Calculated properties

## Nb<sub>5</sub>Mo in P4/mmm, +3.6% [001]/[110] shear strain
OFR2 results
DOS within ~0.2 eV of E<sub>F</sub>: 1.173 states/eV per atom
strain energy: 1.879 meV/atom
shear stress: 1.042 GPa